Computed values

LDA gives InAl<sub>2</sub>Sb<sub>3</sub> (space group No. 9) a calculated band gap of 0.73 eV. HSE06 predicts that the (001) surface of Cr (space group Pm-3n) (12.9 Å film) has a calculated band gap of 0.00 eV. Measurements on bulk Cr (phase not stated) find a band gap of 0 eV (metallic, no gap). HSE12 gives La<sub>2</sub>Zn<sub>3</sub>Ga<sub>2</sub> (space group No. 12) a calculated band gap of 0.00 eV. HSE06 predicts that Ba<sub>2</sub>CaTaO<sub>6</sub>(010) surface (space group No. 12) (5.9-Å-thick slab) has a calculated band gap of 0.00 eV. rVV10 predicts that the (11-20) surface of CaAuSb (space group P63mc) (9.3 Å film) has a calculated band gap of 0.00 eV. WC predicts that a (10-10) thin film of Ba<sub>7</sub>Sr<sub>4</sub>Ca (~12 Å thick, indexed on the ordered crystal's axes, outermost Ba replaced by Rb) has a calculated band gap of 0.00 eV. TASK predicts that the (11-20) surface of SrLaTeSe (space group R3m) (11.0 Å film) has a calculated band gap of 0.00 eV. HSE06 gives the (110) surface of SrGeN2 (space group I-42d) (4.0 Å film) a calculated band gap of 2.51 eV. HSE06 gives the (110) surface of La4SbSe2S (space group Imma) (12.2 Å film) a calculated band gap of 0.00 eV. PBEsol predicts that BiF<sub>2</sub>Cl(001) surface (space group No. 63) (10.8-Å-thick slab) has a calculated band gap of 3.37 eV. HISS gives the (010) surface of Mg2CdS2Se (space group Cmc21) (3.6 Å film) a calculated band gap of 4.40 eV. LDA predicts that CdHgS2 (space group R3m) has a calculated band gap of 0.00 eV. HSE06 predicts that HfZrSiGeO<sub>8</sub> (space group No. 119) has a calculated band gap of 6.72 eV. HISS predicts that the (010) surface of Sr2Sc2O5 (space group C2/m) (8.2 Å film) has a calculated band gap of 4.73 eV. HSEsol gives the (001) surface of SrPtH4 (space group Immm) (3.5 Å film) a calculated band gap of 2.57 eV. HISS gives AgIr<sub>2</sub>Cu<sub>21</sub> (space group No. 10) a calculated band gap of 0.00 eV. r2SCAN gives NiAl<sub>2</sub>(100) surface (space group No. 12) (12.8-Å-thick slab) a calculated band gap of 0.00 eV. HISS gives TiVMoCo(110) surface (space group No. 216) (4.2-Å-thick slab) a calculated band gap of 0.00 eV. PBEsol+DMFT predicts that NdNiSb<sub>2</sub>(100) surface (space group No. 129) (4.3-Å-thick slab) (remark: 4f levels left out) has a calculated band gap of 0.00 eV. LDA predicts that Mg<sub>2</sub>CdZn<sub>2</sub>Se<sub>5</sub> (space group No. 44) has a calculated band gap of 1.13 eV. LDA predicts that Y3Ag3Si2Ge (space group P-62m) has a calculated band gap of 0.00 eV. HISS+SOC gives BaGa<sub>3</sub>(10-11) surface (space group No. 194) (3.6-Å-thick slab) a calculated band gap of 0.55 eV. HSE12s gives Mn<sub>4</sub>PAs<sub>3</sub> (space group No. 6) a calculated band gap of 0.00 eV. HSE06 predicts that AgSn<sub>2</sub>As<sub>3</sub>(010) surface (space group No. 9) (12.8-Å-thick slab) has a calculated band gap of 0.16 eV. r2SCAN+rVV10 predicts that Ti<sub>4</sub>MnRh<sub>3</sub> (space group No. 123) has a calculated band gap of 0.00 eV. PBEsol predicts that HgZn<sub>2</sub>Te<sub>3</sub>(11-20) surface (space group No. 156) (6.6-Å-thick slab) has a calculated band gap of 1.39 eV. TM gives HfTiNb<sub>4</sub>Ga<sub>6</sub> (space group No. 12) a calculated band gap of 0.00 eV. r2SCAN gives LaCuCoP2 (space group I-4m2) (remark: doubtful: it relaxed to a cell whose proportions differ from the given one's by over 8%) a calculated band gap of 0.00 eV. PBEsol predicts that BaSn<sub>2</sub>Te<sub>3</sub> (space group No. 12) has a calculated band gap of 0.66 eV. LDA predicts that the (0001) surface of rhombohedral Ni3Se2 (space group R32) (4.7 Å film) has a calculated band gap of 0.00 eV. r2SCAN+D3(BJ)-ATM predicts that AgInTiS<sub>3</sub>(010) surface (space group No. 63) (22.7-Å-thick slab) has a calculated band gap of 0.00 eV. HISS gives Mg3ZrAu2 (space group Pmc21) a calculated band gap of 0.00 eV.